DFT results

1. α-cristobalite SiO2(101) with 4.9 ≡Si-OH per nm² (one OH per surface Si bearing it), etch step (*NH)2(*O)SiF + HF(g) + HF(g) → (*NH)(*O)SiF2···*NH2 + HF(g) (HF adding across the Si-N back bond, with a second HF as the proton's relay; NH in place of two of the site's O neighbours), lateral cell area of 1.63 nm²: HSE06-D3(BJ)//r²SCAN+rVV10 (remark: not checked against measurements) co-adsorption energy of both molecules before reaction (negative if bound) -0.98 eV, reaction energy (from the separated reactants to the separated products) -0.28 eV, reaction energy (from the separated reactants to the separated products, at the best site found) -0.43 eV, reaction energy (from the separated reactants to the adsorbed products, before desorption) -0.89 eV